Computed values

- gaseous BCl2(NiPr2), name: dichloro(diisopropylamino)borane: ωB97M-V//ωB97X-D3(BJ) (remark: not checked against measurements) adiabatic ionization energy 8.55 eV
- gaseous MoF5(hmds), name: (bis(trimethylsilyl)amido)pentafluoromolybdenum: r2SCAN-D4//ωB97X-D3(BJ) (remark: not checked against measurements; the ion is at best metastable) adiabatic ionization energy 9.05 eV
- gaseous AsCl2(OiPr), name: dichloro(isopropoxy)arsine: r2SCAN-D4//ωB97X-D3(BJ) (remark: not checked against measurements; the ion is at best metastable) adiabatic ionization energy 9.48 eV
- gaseous Fe(acac)3, name: tris(acetylacetonato)iron: PBE0-D3(BJ)//ωB97X-D3(BJ) (remark: not checked against measurements; a ground state's spin is unsure) adiabatic ionization energy 7.46 eV
- gaseous Cr(CO)4(N2), name: tetracarbonyl(dinitrogen)chromium: ωB97M-V//ωB97X-D3(BJ) (remark: not checked against measurements; far from the other functionals; the double hybrid and the other functionals disagree; a ground state's spin is unsure) adiabatic ionization energy 6.92 eV
- gaseous HfCl4(C2H4), name: tetrachloro(ethylene)hafnium: CCSD(T)//ωB97X-D3(BJ) (remark: not checked against measurements; DFT may falsely share the charge between the ion's pieces) adiabatic ionization energy (the cation is in loosely held pieces) 9.95 eV
- gaseous P(OtBu)2, name: bis(tert-butoxo)phosphorus: ωB97M-V//ωB97X-D3(BJ) (remark: not checked against measurements) adiabatic ionization energy 5.72 eV
- gaseous La(NH2)(OiPr), name: amido(isopropoxo)lanthanum: ωB97M-V//ωB97X-D3(BJ) (remark: not checked against measurements) adiabatic ionization energy 4.67 eV